First-principles data

We ran PBEsol on the (010) La2NiAgZn surface (P21/m) (9.0 Å slab) and found that its density of states N(E) averaged over approximately E_F ± 0.2 eV is 0.794 states/eV per atom.
When a slab cut parallel to the (11-20) plane of Pt7Ni2 (t_film ≈ 7 Å, surface ∥ parent {211}_cubic, outermost Pt → Ir) is calculated with PBEsol, the density of states N(E) averaged over approximately E_F ± 0.2 eV is 1.623 states/eV per atom, the degree of spin polarisation around E_F is -22.23 % and the maximum site-projected spin moment is 0.820 Bohr magnetons.
When the (001) Sc5Bi4Se surface (I4/mmm) (14.6 Å slab) is calculated with optPBE-vdW, the density of states N(E) averaged over approximately E_F ± 0.2 eV is 0.315 states/eV per atom.
We ran HISS on the (010) La3Ni2Ge2 surface (Immm) (8.6 Å slab) and found that its density of states N(E) averaged over approximately E_F ± 0.2 eV is 0.369 states/eV per atom.
When the (110) Cu8In surface (I4/mmm) (11.0 Å slab) is calculated with rev-vdW-DF2, the density of states N(E) averaged over approximately E_F ± 0.2 eV is 0.327 states/eV per atom.
When the (110) FeCoNi3 surface (I4mm) (6.9 Å slab) is calculated with LDA, the density of states N(E) averaged over approximately E_F ± 0.2 eV is 1.445 states/eV per atom, the degree of spin polarisation around E_F is -74.37 % and the maximum site-projected spin moment is 2.886 Bohr magnetons.
When the (10-11) Ni2Sn3 surface (R-3c) (10.5 Å slab) is calculated with LDA, the density of states N(E) averaged over approximately E_F ± 0.2 eV is 0.542 states/eV per atom.
When the (100) surface of MgAg2Cu (I4/mmm) (6.0 Å film) is calculated with r2SCAN+D3(BJ), the density of states N(E) averaged over approximately E_F ± 0.2 eV is 0.329 states/eV per atom.
When a slab cut parallel to the (010) plane of In5Ge (about 8 Å thick, with tin in place of the outermost indium) is calculated with PBEsol (remark: doubtful), the density of states N(E) averaged over approximately E_F ± 0.2 eV is 0.538 states/eV per atom.
We ran PBEsol on Ti7Mn2 (C2/m) and found that its density of states N(E) averaged over approximately E_F ± 0.2 eV is 1.058 states/eV per atom, its Hill shear modulus is 56.23 GPa, its Hill-averaged Young's modulus is 148.4 GPa, its ν_H is 0.320, its longitudinal wave speed c_L in a polycrystal is 6.209 km s⁻¹ and its speed of sound (shear waves, polycrystal) is 3.195 km s⁻¹.
We ran r2SCAN on Sc3PdO (Cmcm) and found that its density of states N(E) averaged over approximately E_F ± 0.2 eV is 0.808 states/eV per atom.
We ran r2SCAN on the (010) Pt6Ni5P surface (Immm) (10.4 Å slab) and found that its density of states N(E) averaged over approximately E_F ± 0.2 eV is 0.830 states/eV per atom, its degree of spin polarisation around E_F is -49.61 % and its maximum site-projected spin moment is 1.163 Bohr magnetons.
When the (010) ordered Ge2.5Si1.5C surface (Imm2) (7.3 Å slab) is calculated with HISS, the density of states N(E) averaged over approximately E_F ± 0.2 eV is 0.143 states/eV per atom.
When the (10-11) ZrTa2Ir2Ga2 surface (R-3m) (7.4 Å slab) is calculated with PBEsol, the density of states N(E) averaged over approximately E_F ± 0.2 eV is 0.726 states/eV per atom.
We ran HSEsol on YMn2Ga4 (I4/mmm) and found that its density of states N(E) averaged over approximately E_F ± 0.2 eV is 0.386 states/eV per atom, its degree of spin polarisation around E_F is -5.62 % and its maximum site-projected spin moment is 3.947 Bohr magnetons.
We ran r2SCAN on a (001) film of PtNi2 (about 11 Å thick, with Co for the outermost Ni) and found that its density of states N(E) averaged over approximately E_F ± 0.2 eV is 0.973 states/eV per atom, its degree of spin polarisation around E_F is -78.44 % and its maximum site-projected spin moment is 2.241 Bohr magnetons.
When CoSeS (P3m1) is calculated with HSE06, the density of states N(E) averaged over approximately E_F ± 0.2 eV is 0.350 states/eV per atom and the mean carrier speed at the Fermi energy is 6.603 10⁵ m/s.
When the (11-20) PtNi3Al6 surface (P3m1) (6.1 Å slab) is calculated with PBEsol (remark: doubtful), the density of states N(E) averaged over approximately E_F ± 0.2 eV is 0.496 states/eV per atom.
We ran PBEsol on the (001) Ta2W surface (I4/mmm) (14.6 Å slab) and found that its density of states N(E) averaged over approximately E_F ± 0.2 eV is 0.831 states/eV per atom.
When SrTaIr2Al (I-4m2) is calculated with r2SCAN, the density of states N(E) averaged over approximately E_F ± 0.2 eV is 0.686 states/eV per atom.
We ran optB86b-vdW on the (11-20) CuAl3 surface (R-3m) (5.6 Å slab) (remark: doubtful) and found that its density of states N(E) averaged over approximately E_F ± 0.2 eV is 0.349 states/eV per atom.
When the (100) Sc2MnRh3 surface (Cmmm) (6.5 Å slab) is calculated with PBEsol, the density of states N(E) averaged over approximately E_F ± 0.2 eV is 0.595 states/eV per atom, the degree of spin polarisation around E_F is -10.67 % and the maximum site-projected spin moment is 4.067 Bohr magnetons.
When a slab cut parallel to the (010) plane of BaSr2Ga2Si2 (ca. 12 Å thick, in the ordered crystal's own setting) is calculated with r2SCAN, the density of states N(E) averaged over approximately E_F ± 0.2 eV is 0.487 states/eV per atom.
When the (110) CrNiN2 surface (I-42d) (4.5 Å slab) is calculated with LDA, the density of states N(E) averaged over approximately E_F ± 0.2 eV is 0.618 states/eV per atom, the degree of spin polarisation around E_F is 22.74 % and the maximum site-projected spin moment is 0.590 Bohr magnetons.
When the (001) NpS2 surface (P4/nmm) (7.5 Å slab) is calculated with r2SCAN, the density of states N(E) averaged over approximately E_F ± 0.2 eV is 0.615 states/eV per atom, the degree of spin polarisation around E_F is 71.42 % and the maximum site-projected spin moment is 3.589 Bohr magnetons.
We ran PBEsol on the (100) BaMgAg surface (I4/mmm) (9.4 Å slab) (remark: doubtful) and found that its density of states N(E) averaged over approximately E_F ± 0.2 eV is 0.654 states/eV per atom.
We ran mBEEF on the (010) surface of TiCoNi4Al4 (Cm) (8.1 Å film) and found that its density of states N(E) averaged over approximately E_F ± 0.2 eV is 0.596 states/eV per atom.
We ran PBEsol on the (110) Co3Cu2Al8 surface (Cmmm) (6.5 Å slab) and found that its density of states N(E) averaged over approximately E_F ± 0.2 eV is 0.578 states/eV per atom.
We ran PBEsol on ZrCu2Zn (Fm-3m) and found that its density of states N(E) averaged over approximately E_F ± 0.2 eV is 0.327 states/eV per atom and its mean carrier speed at the Fermi energy is 5.608 10⁵ m/s.
When the (110) Nb3In surface (P4/mmm) (4.8 Å slab) is calculated with LDA, the density of states N(E) averaged over approximately E_F ± 0.2 eV is 1.362 states/eV per atom.
When the (11-20) Ti3VCN3 surface (R3m) (7.4 Å slab) is calculated with r2SCAN+D3(BJ), the density of states N(E) averaged over approximately E_F ± 0.2 eV is 0.492 states/eV per atom.
When a 2D slab of VSnPt2Se8 (C2/m) (1-layer) is calculated with r2SCAN+rVV10, the density of states N(E) averaged over approximately E_F ± 0.2 eV is 0.314 states/eV per atom and the maximum site-projected spin moment is 1.325 Bohr magnetons.